First-principles data

[r2SCAN+rVV10] terminal O with a dangling bond, attached to one Si, near the interface of SiO2 on Si(001) in model 3, 5.3 Å into the amorphous SiO2 from interface 1, total charge 0, reaction: O-H + H′2 → O-H′ + HH′ (remark: one path at one site in one model; the products have a lower arrangement; the same calculation in HSE06 missed its lab check): energy of the final state with respect to the neutral passivated site alone and a free H2 molecule = -0.02 eV
[HSE06] O dangling bond (one Si neighbour) near the interface of SiO2 on Si-matched strained Si0.5Ge0.5(001), 5.3 Å into the amorphous SiO2 from interface 1, total charge 0, reaction: O-H + H′2 → O-H′ + HH′ (remark: one path at one site in one model; the products have a lower arrangement; this method missed its lab check): energy of the final state with respect to the neutral passivated site alone and a free H2 molecule = 0.08 eV